First-principles data

formula	symmetry	system	method	remark	emission width at 300 K (electron capture at charge +1) [eV]
α-PbO2-type GeO2	Pbcn	interstitial O	r²SCAN with HSE06 band edges	further charges may be stable	0.75